When orthorhombic calcium zinc germanide Ca₃Zn₂Ge₃ [Cmcm] is calculated with r2SCAN, from the elastic constants, the polycrystalline longitudinal sound velocity is 5.01 km s⁻¹, the polycrystalline transverse sound velocity is 3.04 km s⁻¹ and the elastic Debye temperature is 359 K.
When cubic calcium ruthenium hydride Ca₂RuH₆ [Fm3̄m] is calculated with r2SCAN, from the elastic constants, the polycrystalline longitudinal sound velocity is 6.01 km s⁻¹, the polycrystalline transverse sound velocity is 3.66 km s⁻¹ and the elastic Debye temperature is 552 K.
When tetragonal calcium manganese oxide Ca₄MnO₅ [I4/m] is calculated with r2SCAN+U, from the elastic constants, the polycrystalline longitudinal sound velocity is 7.83 km s⁻¹, the polycrystalline transverse sound velocity is 4.60 km s⁻¹ and the elastic Debye temperature is 642 K.